Simulation summary

| Compound | Space group | Case | Functional | Remark | Result |
|---|---|---|---|---|---|
| TiNiSi4 | No. 22 | - | HSE06 hybrid DFT | - | near-Fermi-level density of states (DOS, window half-width ≈ 0.2 eV) 0.375 states/eV per atom |
| Nb8Ag | No. 139 | - | vdW-DF2 | - | near-Fermi-level density of states (DOS, window half-width ≈ 0.2 eV) 1.103 states/eV per atom |
| Cu6InSn | No. 187 | - | optPBE-vdW | - | near-Fermi-level density of states (DOS, window half-width ≈ 0.2 eV) 0.312 states/eV per atom |
| La4PdAg3 | No. 25 | under biaxial strain of +1.5% in the (001) plane | BLYP | - | near-Fermi-level density of states (DOS, window half-width ≈ 0.2 eV) 1.040 states/eV per atom |
| Pt2VNiGe2 | P-4m2 | - | v2-sregTM | - | near-Fermi-level density of states (DOS, window half-width ≈ 0.2 eV) 0.877 states/eV per atom; spin polarisation of the electronic states near the Fermi level 15.34 %; maximum atom-resolved spin moment 1.410 μB |
| TaMoAsP | No. 44 | +1.5% [100] uniaxial strain, lateral dimensions fixed | r²SCAN+rVV10 | - | near-Fermi-level density of states (DOS, window half-width ≈ 0.2 eV) 0.361 states/eV per atom; average Fermi velocity 5.014 10⁵ m/s |
| HfWMn4 | No. 216 | under uniaxial strain of +4.5% in the [111] direction | AM05 | doubtful: the average over energy may be far from the value at the Fermi level itself, and can even change the other way | near-Fermi-level density of states (DOS, window half-width ≈ 0.2 eV) 1.637 states/eV per atom |
| CuSnBi | No. 166 | at 6 gigapascals | DFT-LDA | doubtful | near-Fermi-level density of states (DOS, window half-width ≈ 0.2 eV) 0.371 states/eV per atom |
| BaNbP2 | No. 166 | - | DFT-LDA | - | near-Fermi-level density of states (DOS, window half-width ≈ 0.2 eV) 0.659 states/eV per atom; average Fermi velocity 3.500 10⁵ m/s |
| Hf3CoNi2Si3 | No. 156 | under uniaxial strain of +4.5% in the [0001] direction | DFT (PBEsol) | - | near-Fermi-level density of states (DOS, window half-width ≈ 0.2 eV) 0.660 states/eV per atom; total energy per atom referenced to zero strain 12.41 meV/atom; stress along the uniaxial loading direction (positive for tension) 4.910 GPa |
| Nb6IrCo | I4/mmm | - | DFT (PBEsol) | - | near-Fermi-level density of states (DOS, window half-width ≈ 0.2 eV) 1.001 states/eV per atom |
| K2NiF4-type distrontium ruthenate | - | - | r2SCAN meta-GGA | - | near-Fermi-level density of states (DOS, window half-width ≈ 0.2 eV) 0.488 states/eV per atom |
| TiNbNi2Cd2 | No. 164 | - | r2SCAN meta-GGA | - | near-Fermi-level density of states (DOS, window half-width ≈ 0.2 eV) 0.521 states/eV per atom |
| Ca2RuZnO6 | No. 87 | - | WC | - | near-Fermi-level density of states (DOS, window half-width ≈ 0.2 eV) 0.352 states/eV per atom; spin polarisation of the electronic states near the Fermi level 96.07 %; maximum atom-resolved spin moment 0.960 μB |
| Mo2V2C3 | No. 160 | at 16 gigapascals | DFT-LDA | - | near-Fermi-level density of states (DOS, window half-width ≈ 0.2 eV) 0.558 states/eV per atom |
| Fe7Ni2 | No. 164 | under biaxial strain of +3.6% in the (0001) plane | DFT-LDA | - | near-Fermi-level density of states (DOS, window half-width ≈ 0.2 eV) 1.120 states/eV per atom; spin polarisation of the electronic states near the Fermi level -64.77 %; maximum atom-resolved spin moment 2.666 μB |
| V2CAs2 | No. 166 | under biaxial strain of -0.75% in the (0001) plane | r²SCAN+D3(BJ) | doubtful: the average over energy may be far from the value at the Fermi level itself, and can even change the other way | near-Fermi-level density of states (DOS, window half-width ≈ 0.2 eV) 0.681 states/eV per atom |
| Ba4Ge | No. 87 | - | r2SCAN meta-GGA | - | near-Fermi-level density of states (DOS, window half-width ≈ 0.2 eV) 0.913 states/eV per atom; Voigt–Reuss–Hill shear modulus 4.95 GPa; Young's modulus (Voigt–Reuss–Hill average) 13.02 GPa; stiffness matrix element C11 12.34 GPa; stiffness matrix element C12 10.16 GPa; stiffness matrix element C13 7.29 GPa |
| Y2FePt3Si4 | No. 115 | - | DFT (PBEsol) | - | near-Fermi-level density of states (DOS, window half-width ≈ 0.2 eV) 0.409 states/eV per atom; Voigt–Reuss–Hill shear modulus 69.46 GPa; Young's modulus (Voigt–Reuss–Hill average) 183.5 GPa; stiffness matrix element C11 251.9 GPa; stiffness matrix element C12 113.2 GPa; stiffness matrix element C13 139.7 GPa |
| Ti3Te | Pm-3n | - | WC | - | near-Fermi-level density of states (DOS, window half-width ≈ 0.2 eV) 1.533 states/eV per atom |
| FeCo5Li2 | No. 139 | at the lattice parameters of FeCo5Zn2 | DFT-LDA | - | near-Fermi-level density of states (DOS, window half-width ≈ 0.2 eV) 1.154 states/eV per atom; spin polarisation of the electronic states near the Fermi level -54.91 %; maximum atom-resolved spin moment 2.325 μB |
| YNi2Cd | P63/mmc | - | SCAN+rVV10 | - | near-Fermi-level density of states (DOS, window half-width ≈ 0.2 eV) 0.531 states/eV per atom |
| MoNb2C | No. 63 | - | SG4 | - | near-Fermi-level density of states (DOS, window half-width ≈ 0.2 eV) 0.681 states/eV per atom |
| AlAuB4 | P6/mmm | on the lattice of MgAuB4 | HSE06 hybrid DFT | - | near-Fermi-level density of states (DOS, window half-width ≈ 0.2 eV) 0.101 states/eV per atom |